First-principles data

crystal & space group & system & theory & remark & result \\
\hline
(101)-oriented α-cristobalite SiO$_2$ with a single-silanol surface concentration of 4.9 × 10¹⁴ cm⁻² & - & Si atom (in H3O2Si; bonded to 2 H and O, and to O of the surface) of the adsorbed product of the step O-SiH3* + H2O2 → O-SiH2(OOH)* + H2 (earlier: SiH3(NiPr2) binds at O-H and loses NiPr2 as HNiPr2), coverage 0.61 per nm² & r2SCAN on r2SCAN+rVV10 geometries & the product may have lower forms & Bader effective charge of silicon in the ground state 2.93 e; Q$_{Bader}$ of Si (final state, incl. core-hole charge) 2.61 e; change in adsorbate Bader electron population from the ground state to the core-hole state (overestimates electron transfer) 0.23 \\
monoclinic ZrO2 & P21/c & Ga on Zr's site, charge +1, spin 1, about C1 symmetry, nucleus: Zr with 7 O at 2.06 to 2.27 Å, 3.72 Å from the atom with the most spin & DD-PBE0 on HSE06 geometries & a lower, rearranged state exists; the isotropic part lacks core polarization & b(⁹¹Zr) (axial hf coupling, A∥ = a + 2b) -0.29 MHz \\